DFT results

Q: What does revPBE give for orthorhombic zinc germanium nitride(010) surface (#33) (9.7-Å-thick slab)?
A: The ionization energy is 5.91 eV.

Q: What does r2SCAN meta-GGA give for substitutional Hf on the La site (HfLa) in La2Zn17 (#166) (1 of 4 replaced)?
A: The substitution energy E_sub is 1.92 eV.